Formula & Symmetry & System & Theory & Remark & Result \\
\hline
In2AuNi5 & No. 139 & in the CoNi5In2 lattice & HSE & doubtful: it relaxed to a cell whose proportions differ from the given one's by over 8% & elastic constant C13 152.9 GPa; elastic constant C33 166.7 GPa; elastic constant C44 42.93 GPa; largest atomic spin magnetic moment 0.850 μ_B; polycrystalline Poisson's ratio ν (Hill average) 0.378; longitudinal wave velocity of the polycrystalline aggregate 4.418 km/s \\
AuPtO2 & No. 10 & -2% axial strain in the [001] direction & r²SCAN & - & mean atomic volume 14.1 Å^3/atom \\
Al3CoRh2 & No. 65 & - & GGA-PBEsol & - & density of states within about 0.2 eV of the Fermi energy 0.367 states/eV per atom \\
cubic perovskite NbCaO3 & No. 221 & - & PET-OMat-S (machine-learned potential) & without LO-TO splitting & highest-frequency Γ mode without LO–TO splitting 635 cm⁻¹ \\